Simulation summary

DFT-PBEsol run on tetragonal Y₂Rh₂Au [P4/mbm] finished: density of electronic states g(E) within roughly 0.2 eV on either side of the Fermi level = 0.574 states/eV per atom
DFT-r2SCAN run on cubic Fe₇Pt [Im3̄m], neutral vacancy on the Fe sublattice (next to 8 Fe), supercell size: 32 atoms finished: avg. 1NN radial relaxation around the defect (+ outward, − inward) = -0.087 angstrom, max. displacement of host atoms = 0.088 angstrom